Simulation summary

| formula | symmetry | theory | result |
|---|---|---|---|
| AuBa₂Ga | R3m, no. 160 | r2SCAN+rVV10 | bandwidth of hyperbolic dispersion 0.00 eV; avg. Im ε_inter for λ from 800 to 2500 nm 31 |
| Ca4Ag5Au2 | P2/m | r²SCAN | plasma frequency 4.56 eV; root-mean-square Fermi velocity 7.23 ×10⁵ m/s; ρλ 18.1 ×10⁻¹⁶ Ω m²; lowest plasma frequency ω_p 4.27 eV; maximum Drude plasma frequency 4.97 eV; product of resistivity and electron mean free path along the most favourable axis 15.6 ×10⁻¹⁶ Ω m² |
| BaBiPdSb | Cmcm, no. 63 | r2SCAN+rVV10 | density of electronic states at ε_F 0.31 per eV per atom |
| C15H12S4 | P21212 | r2SCAN+SOC | spin-splitting energy ΔE (VB) 0.00 meV; SOC-induced conduction-band spin splitting 0.00 meV |
| LiMnF4 | I41md | r2SCAN+U | net magnetization 0.70 T |
| fassinaite (CO₆Pb₂S₂) | - | r²SCAN | elastic constant C11 90.5 GPa; elastic constant C12 38.0 GPa; elastic constant C13 40.4 GPa; elastic constant C22 86.7 GPa; elastic constant C23 43.4 GPa; elastic constant C33 84.5 GPa |
| Ir₉TiV₂ | P4/mmm, no. 123 | r²SCAN | EFG tensor eigenvalue V_zz for Ti 0.23 ×10²¹ V/m²; EFG asymmetry parameter η at the Ti site 0.00; modulus of the titanium nuclear quadrupole coupling e²Qq/h 1.39 MHz; highest nuclear quadrupole resonance frequency of titanium 0.297 MHz; EFG tensor eigenvalue V_zz for V 0.03 ×10²¹ V/m² |
| GaHf₃Mn₂ | P4/mmm, no. 123 | r²SCAN | average Bader charge of Hf 1.16 e; average Bader charge of Mn -1.19 e; average Bader charge of Ga -1.10 e |
| Ni₄P₃Sc | P4/mmm, no. 123 | r²SCAN | shear modulus G 75.1 GPa; Young's modulus (Y) 198 GPa; Poisson coefficient 0.32; volumetric mass density 6.21 g/cm³; bulk modulus (K) 179 GPa; A_U 0.34 |
| Sr2Ca4Bi3F2 | I4/mmm | r2SCAN+rVV10 | mean Sr Bader volume 22.2 Å3; mean Ca Bader volume 14.8 Å3; mean Bi Bader volume 57.1 Å3; mean F Bader volume 15.6 Å3 |
| RbCaNdCl6 | P-31c | r2SCAN+rVV10 | energy separation between the two highest valence bands 0.00 eV |
| Cl₆K₂LaRb | R3, no. 146 | r2SCAN+rVV10 | number of electrons in occupied 4p states per Rb atom 6.0; rubidium 4p band centre (filled states only, valence band top at zero) -7.99 eV; number of electrons in occupied 3p states per K atom 6.0; potassium 3p band centre (filled states only, valence band top at zero) -10.76 eV; number of electrons in occupied 5d states per La atom 1.5; number of electrons in occupied 4f states per La atom 0.2 |
| NiPdZn₆ | P4/mmm, no. 123 | r²SCAN | first-neighbor distance r(Ni–Zn) 2.60 angstrom; nearest-neighbour Zn–Zn distance 2.60 angstrom; first-neighbor distance r(Pd–Zn) 2.66 angstrom |
| As₂CrLaO₈ | P3̄m1, no. 164 | r2SCAN+U | cell volume per atom 13.9 Å³/atom |
| Ac₄Br₅Sb | C2/m, no. 12 | r2SCAN+rVV10 | mean Ac Bader volume 30.4 Å3; mean Sb Bader volume 44.4 Å3; mean Br Bader volume 40.5 Å3 |
| Pt₅V₄W | P4/mmm, no. 123 | r²SCAN | normalized volume derivative of the magnetic moment, (V/M)(dM/dV) 4.30; bulk modulus (K) 220 GPa |